Calculated properties

Within r2SCAN meta-GGA, Au substituting for Cu at the Σ5 (310)[001] symmetric tilt grain boundary in fcc Cu (one Au atom per 0.20 nm² of boundary, pulled along its normal at 0 K with the lateral lattice held, 40-site bicrystal 3.6 Å across at its narrowest with boundaries 12 Å apart, strain counted from the clean bicrystal's length, tension positive) is found to have a normal stress (at 0% strain) of -1.3 GPa, a normal stress (at 3% strain) of 4.1 GPa, a normal stress (at 6% strain) of 8.4 GPa, a normal stress (at 9% strain) of 11.8 GPa, a normal stress (at 12% strain) of 13.9 GPa and a normal stress (at 15% strain) of 15.7 GPa.